First-principles data

| compound | space group | system | theory | remark | surface energy γ [J/m2] |
|---|---|---|---|---|---|
| Cu₃Ta₇O₁₉ | #176 | (101̄0) surface plane | r²SCAN | may be polar | 1.17 |
| Ni₆IrZn₃Al₂ | #1 | (001) surface plane, spin polarization neglected | r²SCAN | - | 1.85 |
| Pd₂AlGe | #4 | (100) surface plane | r²SCAN | - | 0.87 |
| Sn2Nb2O7 | I-42d | (101) surface | r²SCAN | perhaps lowered by a distortion | 0.62 |
| Fe₆Ga₂B | #189 | (112̄0) surface plane | r²SCAN | - | 1.98 |
| KSr₂Ca₂N₂ClF₂ | #160 | (0001) surface plane | r²SCAN | may be polar | 0.61 |
| CsLaRh₄Si₄ | #123 | (001) surface plane, alternative termination | r²SCAN | - | 0.53 |
| Cd6GeTe8 | Imm2 | (112) surface | r2SCAN+rVV10 | - | 0.38 |
| CaCu₂O₄ | #88 | (211) surface plane | r²SCAN | may be polar | 1.40 |
| W3Si4 | I4/mmm | (110) surface | r²SCAN | - | 2.39 |
| Cu₂Si₂As₂SeS | #6 | (100) surface plane | r²SCAN | - | 0.35 |
| Ce2ZnZr5N10 | Cm | (010) surface | r²SCAN | - | 2.00 |